Relaxed structures from a DFT study of O on Si's site at the intrinsic stacking fault on (111) in SiC (F-43m)

They can include metastable forms, forms that only their symmetry keeps from distorting, and reference structures, such as a clean host or a free molecule. Many lattices were held, and may come from another functional. Learned potentials proposed many of the starting structures, and made any amorphous part.

A periodic cell with the fault and a point defect at one site (132 C, 1 O and 131 Si atoms), relaxed in r2SCAN:
264
Lattice="9.2362 -5.3325 0 0 10.6651 0 0 0 27.6685" pbc="T T T"
Si 7.672 2.665 0.028
Si 1.565 7.997 0.028
O 0.001 10.345 0.224
C 0.001 10.528 1.813
C 7.698 -2.688 1.863
C 3.081 -0.02 1.877
C 6.157 -0.022 1.88
C 1.538 2.644 1.863
C 4.614 2.647 1.879
C 7.679 2.627 1.899
C 0 5.315 1.878
C 3.08 5.31 1.88
C 6.156 5.312 1.877
C 1.558 7.959 1.899
C 4.622 7.979 1.879
Si 0 1.723 2.421
Si 4.62 -0.911 2.505
Si 7.7 -0.912 2.501
Si 6.144 1.747 2.515
Si 3.075 1.757 2.499
Si 1.537 4.42 2.501
Si 4.617 4.422 2.505
Si 7.672 4.394 2.499
Si 0 7.085 2.513
Si 3.092 7.079 2.515
Si 6.162 7.089 2.499
Si 1.565 9.727 2.5
C 0 1.726 4.338
C 4.618 -0.91 4.391
C 7.697 -0.914 4.386
C 3.077 1.756 4.387
C 6.154 1.752 4.397
C 1.54 4.418 4.386
C 4.619 4.422 4.391
C 7.698 4.419 4.384
C 0 7.086 4.395
C 3.083 7.085 4.398
C 6.16 7.089 4.387
C 1.539 9.752 4.385
Si 6.158 -1.8 5.016
Si 1.539 0.863 5.004
Si 4.615 0.867 5.02
Si 7.696 0.864 5.018
Si 0 3.518 4.993
Si 3.079 3.533 5.016
Si 6.156 3.531 5.018
Si 1.541 6.196 5.018
Si 4.623 6.199 5.02
Si 7.698 6.196 5.004
Si 0 8.864 5.015
Si 3.081 8.864 5.018
C 6.158 -1.795 6.902
C 1.538 0.871 6.894
C 4.617 0.871 6.905
C 7.697 0.869 6.903
C 0.001 3.528 6.887
C 3.08 3.537 6.902
C 6.159 3.537 6.904
C 1.54 6.201 6.903
C 4.621 6.204 6.905
C 7.699 6.203 6.894
C 0.001 8.869 6.901
C 3.078 8.87 6.904
Si 7.698 -2.685 7.525
Si 3.077 -0.016 7.529
Si 6.157 -0.017 7.531
Si 1.54 2.647 7.525
Si 4.619 2.65 7.531
Si 7.698 2.648 7.53
Si 0.001 5.31 7.524
Si 3.08 5.315 7.531
Si 6.16 5.316 7.529
Si 1.539 7.981 7.53
Si 4.619 7.982 7.531
Si 0.001 10.648 7.527
C 7.698 -2.679 9.414
C 3.078 -0.012 9.416
C 6.158 -0.012 9.417
C 1.54 2.654 9.414
C 4.619 2.655 9.417
C 7.698 2.654 9.417
C 0.001 5.317 9.413
C 3.08 5.32 9.417
C 6.16 5.321 9.416
C 1.54 7.986 9.417
C 4.619 7.987 9.417
C 0.001 10.653 9.415
Si 4.618 -0.899 10.044
Si 7.697 -0.901 10.043
Si 0.001 1.766 10.043
Si 3.079 1.767 10.044
Si 6.158 1.766 10.045
Si 1.54 4.432 10.043
Si 4.62 4.433 10.044
Si 7.698 4.433 10.044
Si 0.001 7.097 10.042
Si 3.079 7.099 10.045
Si 6.159 7.099 10.044
Si 1.539 9.765 10.044
C 4.618 -0.894 11.931
C 7.697 -0.895 11.93
C 0.001 1.772 11.93
C 3.079 1.772 11.93
C 6.158 1.772 11.931
C 1.54 4.438 11.93
C 4.619 4.438 11.931
C 7.698 4.438 11.93
C 0.001 7.103 11.929
C 3.079 7.104 11.931
C 6.159 7.104 11.93
C 1.54 9.77 11.93
Si 6.158 -1.782 12.563
Si 1.54 0.884 12.563
Si 4.619 0.884 12.563
Si 7.698 0.884 12.563
Si 0.001 3.55 12.563
Si 3.08 3.55 12.563
Si 6.158 3.55 12.564
Si 1.54 6.216 12.563
Si 4.619 6.217 12.563
Si 7.698 6.217 12.563
Si 0.001 8.882 12.563
Si 3.079 8.883 12.564
C 7.698 -4.443 14.455
C 3.079 -1.777 14.455
C 6.158 -1.776 14.455
C 1.54 0.89 14.455
C 4.619 0.89 14.455
C 7.698 0.89 14.455
C 0.001 3.556 14.455
C 3.079 3.556 14.455
C 6.159 3.556 14.455
C 1.54 6.222 14.455
C 4.619 6.222 14.455
C 0.001 8.888 14.454
Si 6.158 -3.553 15.087
Si 1.54 -0.887 15.087
Si 4.619 -0.887 15.087
Si 7.698 -0.887 15.087
Si 0.001 1.78 15.087
Si 3.079 1.779 15.087
Si 6.158 1.779 15.087
Si 1.54 4.446 15.087
Si 4.619 4.446 15.087
Si 7.698 4.446 15.087
Si 0.001 7.112 15.087
Si 3.079 7.112 15.087
C 6.158 -3.547 16.978
C 1.539 -0.881 16.978
C 4.618 -0.881 16.978
C 7.697 -0.88 16.979
C 0.001 1.787 16.979
C 3.079 1.785 16.978
C 6.158 1.785 16.979
C 1.54 4.452 16.979
C 4.62 4.451 16.978
C 7.698 4.452 16.978
C 0.001 7.118 16.979
C 3.079 7.117 16.979
Si 7.698 -4.435 17.606
Si 3.078 -1.769 17.605
Si 6.158 -1.769 17.605
Si 1.54 0.898 17.606
Si 4.618 0.897 17.606
Si 7.698 0.898 17.608
Si 0.001 3.566 17.607
Si 3.08 3.564 17.605
Si 6.159 3.564 17.605
Si 1.54 6.23 17.608
Si 4.619 6.23 17.606
Si 0.001 8.896 17.607
C 7.698 -4.429 19.492
C 3.077 -1.764 19.491
C 6.157 -1.763 19.49
C 1.539 0.904 19.492
C 4.618 0.902 19.492
C 7.697 0.904 19.495
C 0.001 3.574 19.494
C 3.08 3.57 19.49
C 6.16 3.569 19.491
C 1.54 6.236 19.495
C 4.62 6.235 19.492
C 0.001 8.902 19.494
Si 4.617 -2.651 20.117
Si 7.697 -2.649 20.119
Si 0.001 0.015 20.121
Si 3.077 0.014 20.12
Si 6.157 0.015 20.121
Si 1.54 2.683 20.119
Si 4.621 2.681 20.117
Si 7.699 2.682 20.124
Si 3.08 5.347 20.121
Si 6.16 5.347 20.12
Si 0.001 5.353 20.128
Si 1.539 8.014 20.124
C 4.614 -2.646 22.001
C 7.697 -2.644 22.003
C 0 0.02 22.008
C 3.076 0.019 22.008
C 6.156 0.019 22.008
C 1.54 2.689 22.003
C 4.623 2.687 22.001
C 7.698 2.687 22.014
C 0 5.363 22.022
C 3.081 5.351 22.008
C 6.161 5.351 22.008
C 1.539 8.02 22.014
Si 6.155 -3.532 22.625
Si 1.536 -0.869 22.642
Si 4.615 -0.87 22.634
Si 7.697 -0.867 22.637
Si 0 1.801 22.629
Si 3.082 1.801 22.625
Si 6.158 1.797 22.636
Si 1.541 4.466 22.637
Si 4.622 4.463 22.634
Si 7.701 4.464 22.642
Si 3.079 7.129 22.636
Si 0 7.145 22.659
C 6.149 -3.525 24.504
C 1.539 -0.862 24.534
C 4.614 -0.867 24.52
C 7.698 -0.862 24.523
C 0 1.803 24.509
C 3.087 1.807 24.504
C 6.159 1.798 24.522
C 1.539 4.47 24.523
C 4.623 4.465 24.52
C 7.698 4.471 24.534
C 3.078 7.131 24.522
C 0 7.164 24.57
Si 7.701 -4.416 25.137
Si 6.155 -1.755 25.145
Si 1.536 0.917 25.137
Si 4.616 0.91 25.147
Si 0 3.576 25.145
Si 3.082 3.578 25.145
Si 4.62 6.242 25.147
Si 3.078 -1.759 25.154
Si 7.697 0.915 25.158
Si 6.159 3.574 25.154
Si 1.54 6.248 25.158
Si 0 8.967 25.214
C 7.526 -4.334 26.958
C 3.081 -1.772 27.041
C 6.152 -1.753 27.03
C 4.63 0.9 27.033
C 7.701 0.904 27.041
C 1.71 0.998 26.958
C 0 3.574 27.031
C 3.085 3.58 27.03
C 6.156 3.561 27.041
C 1.536 6.236 27.041
C 4.606 6.232 27.033
C 0 8.916 27.177
Si 4.624 -2.661 27.66
Si 7.702 -2.651 27.651
Si 3.083 0.002 27.66
Si 6.159 0.011 27.663
Si 1.535 2.681 27.651
Si 4.613 2.671 27.66
Si 0 5.341 27.662
Si 3.078 5.344 27.663
Si 6.154 5.334 27.66

A periodic cell with the fault and a point defect at one site (132 C, 1 O and 131 Si atoms), relaxed in r2SCAN:
264
Lattice="9.2362 -5.3325 0 0 10.6651 0 0 0 27.6685" pbc="T T T"
Si 7.697 -2.66 0.004
Si 1.488 2.599 0.001
Si 7.73 2.746 0.001
Si 6.153 5.33 0.004
C 4.624 -2.669 1.878
C 7.695 -2.657 1.886
C 3.083 -0.007 1.876
C 6.162 0.009 1.879
C 1.532 2.653 1.878
C 4.616 2.666 1.878
C 7.705 2.681 1.878
C 0 5.336 1.878
C 3.074 5.326 1.878
C 6.149 5.331 1.886
C 1.549 8 1.876
C 9.234 -5.331 2.092
Si 6.161 -3.556 2.511
Si 9.227 -3.549 2.513
Si 1.546 -0.892 2.51
Si 4.624 -0.89 2.506
Si 7.697 -0.883 2.51
Si 3.077 1.771 2.504
Si 6.161 1.785 2.503
Si 1.535 4.438 2.503
Si 4.614 4.442 2.51
Si 7.687 4.45 2.513
Si 0.006 7.116 2.504
Si 3.084 7.107 2.506
C 6.159 -3.555 4.396
C 9.233 -3.545 4.412
C 1.55 -0.894 4.407
C 4.622 -0.889 4.392
C 7.697 -0.884 4.396
C 3.078 1.775 4.39
C 6.159 1.78 4.391
C 1.538 4.443 4.391
C 4.615 4.442 4.396
C 7.687 4.442 4.412
C 0.002 7.113 4.39
C 3.082 7.108 4.392
Si 7.697 -4.443 5.027
Si 3.085 -1.78 5.025
Si 6.16 -1.777 5.022
Si 9.235 -1.771 5.028
Si 1.538 0.888 5.022
Si 4.619 0.889 5.017
Si 7.698 0.893 5.02
Si 3.076 3.553 5.02
Si 6.152 3.554 5.028
Si 1.541 6.222 5.017
Si 4.62 6.22 5.021
Si 0.001 8.891 5.022
C 7.696 -4.443 6.913
C 3.083 -1.779 6.911
C 6.159 -1.777 6.908
C 1.54 0.889 6.909
C 4.619 0.889 6.905
C 7.697 0.891 6.907
C 0 3.559 6.913
C 3.077 3.554 6.907
C 6.154 3.554 6.913
C 1.54 6.222 6.905
C 4.619 6.221 6.908
C 0.001 8.887 6.909
Si 4.621 -2.667 7.536
Si 7.698 -2.665 7.536
Si 0.001 0 7.535
Si 3.08 0 7.534
Si 6.158 0.001 7.533
Si 1.539 2.667 7.535
Si 4.616 2.665 7.535
Si 7.697 2.667 7.535
Si 0.001 5.336 7.535
Si 3.079 5.332 7.533
Si 6.158 5.332 7.536
Si 1.541 7.999 7.534
C 4.62 -2.667 9.422
C 7.697 -2.666 9.422
C 0.001 0 9.421
C 3.08 0 9.421
C 6.158 0 9.42
C 1.539 2.666 9.421
C 4.617 2.665 9.421
C 7.697 2.666 9.421
C 0.001 5.334 9.421
C 3.079 5.332 9.42
C 6.157 5.332 9.422
C 1.54 7.999 9.42
Si 6.159 -3.556 10.048
Si 1.54 -0.889 10.046
Si 4.619 -0.889 10.046
Si 7.698 -0.888 10.047
Si 0 1.777 10.047
Si 3.078 1.777 10.047
Si 6.158 1.778 10.047
Si 1.54 4.444 10.047
Si 4.618 4.443 10.047
Si 7.697 4.444 10.047
Si 0.001 7.111 10.047
Si 3.08 7.11 10.046
C 6.158 -3.555 11.933
C 1.54 -0.889 11.932
C 4.619 -0.889 11.932
C 7.697 -0.889 11.933
C 0.001 1.777 11.933
C 3.079 1.777 11.933
C 6.158 1.777 11.933
C 1.54 4.444 11.932
C 4.618 4.443 11.933
C 7.697 4.444 11.933
C 0.001 7.11 11.933
C 3.08 7.109 11.932
Si 7.698 -4.444 12.564
Si 3.08 -1.778 12.563
Si 6.158 -1.778 12.564
Si 1.54 0.888 12.564
Si 4.619 0.888 12.564
Si 7.698 0.889 12.564
Si 0.001 3.555 12.564
Si 3.079 3.554 12.564
Si 6.158 3.555 12.564
Si 1.54 6.221 12.564
Si 4.619 6.221 12.564
Si 0.001 8.888 12.564
C 7.698 -4.444 14.455
C 3.08 -1.778 14.454
C 6.159 -1.778 14.455
C 1.54 0.888 14.455
C 4.619 0.888 14.455
C 7.698 0.888 14.454
C 0.001 3.555 14.455
C 3.079 3.554 14.454
C 6.158 3.555 14.455
C 1.54 6.221 14.454
C 4.619 6.22 14.455
C 0.001 8.887 14.455
Si 6.158 -3.555 15.085
Si 1.54 -0.889 15.084
Si 4.619 -0.889 15.084
Si 7.698 -0.889 15.085
Si 0.001 1.777 15.085
Si 3.08 1.777 15.085
Si 6.159 1.777 15.085
Si 1.54 4.443 15.085
Si 4.619 4.443 15.085
Si 7.697 4.443 15.085
Si 0.001 7.109 15.084
Si 3.08 7.109 15.084
C 6.158 -3.555 16.976
C 1.54 -0.889 16.975
C 4.619 -0.889 16.975
C 7.698 -0.889 16.976
C 0.001 1.777 16.976
C 3.08 1.777 16.976
C 6.159 1.777 16.976
C 1.541 4.442 16.976
C 4.619 4.443 16.976
C 7.697 4.443 16.976
C 0.001 7.109 16.975
C 3.079 7.109 16.975
Si 7.697 -4.444 17.601
Si 3.08 -1.778 17.599
Si 6.158 -1.778 17.601
Si 1.54 0.889 17.6
Si 4.62 0.889 17.6
Si 7.698 0.888 17.602
Si 0.001 3.555 17.602
Si 3.08 3.554 17.602
Si 6.158 3.554 17.602
Si 1.54 6.22 17.6
Si 4.619 6.221 17.601
Si 0.001 8.887 17.6
C 7.697 -4.443 19.487
C 3.079 -1.778 19.483
C 6.158 -1.777 19.487
C 1.541 0.889 19.485
C 4.621 0.889 19.486
C 7.699 0.888 19.488
C 0.001 3.555 19.488
C 3.08 3.554 19.488
C 6.158 3.555 19.488
C 1.541 6.219 19.486
C 4.618 6.221 19.487
C 0.001 8.887 19.485
Si 4.618 -2.666 20.112
Si 7.697 -2.666 20.115
Si 0 0 20.111
Si 3.082 0 20.109
Si 6.159 0 20.115
Si 1.54 2.666 20.114
Si 4.619 2.666 20.115
Si 7.698 2.666 20.114
Si 0.001 5.332 20.115
Si 3.08 5.331 20.115
Si 6.157 5.332 20.115
Si 1.541 7.996 20.109
C 4.616 -2.664 21.996
C 7.696 -2.665 22.002
C 0.001 0 21.996
C 3.083 0.001 21.992
C 6.16 0.001 22.002
C 1.539 2.666 22.001
C 4.619 2.666 22.003
C 7.698 2.667 22.001
C 0.001 5.333 22.004
C 3.079 5.331 22.002
C 6.156 5.333 22.002
C 1.541 7.995 21.992
Si 6.154 -3.552 22.624
Si 9.235 -3.556 22.625
Si 1.546 -0.892 22.606
Si 4.62 -0.888 22.626
Si 7.698 -0.887 22.633
Si 3.079 1.776 22.625
Si 6.159 1.778 22.631
Si 1.54 4.443 22.631
Si 4.618 4.442 22.632
Si 7.697 4.446 22.625
Si 0.002 7.112 22.625
Si 3.08 7.109 22.626
C 6.149 -3.549 24.505
C 1.555 -0.897 24.481
C 4.622 -0.887 24.513
C 7.7 -0.884 24.522
C 0 1.774 24.512
C 3.076 1.771 24.517
C 6.159 1.78 24.519
C 1.539 4.442 24.519
C 4.616 4.439 24.522
C 7.701 4.447 24.512
C 0.004 7.117 24.517
C 3.08 7.106 24.513
Si 7.696 -4.442 25.139
Si 3.089 -1.783 25.135
Si 6.161 -1.775 25.146
Si 1.533 0.864 25.109
Si 4.619 0.888 25.143
Si 7.703 0.9 25.147
Si 3.073 3.545 25.147
Si 0 3.551 25.146
Si 6.162 3.559 25.146
Si 1.541 6.222 25.143
Si 4.618 6.218 25.147
Si 0.019 8.907 25.109
C 7.524 -4.343 26.967
C 3.11 -1.795 27.025
C 6.161 -1.753 27.034
C 9.232 -1.783 27.034
C 1.524 0.758 26.994
C 4.615 0.892 27.03
C 7.724 0.937 27.034
C 3.051 3.508 27.034
C 6.161 3.563 27.034
C 1.536 6.223 27.03
C 4.599 6.207 27.034
C 0.106 8.968 26.994
O 0.274 -0.159 27.435
Si 4.636 -2.676 27.661
Si 3.099 -0.038 27.665
Si 6.169 0.027 27.663
Si 4.617 2.662 27.663
Si 0.004 5.337 27.663
Si 3.061 5.31 27.663
Si 1.583 8.001 27.665
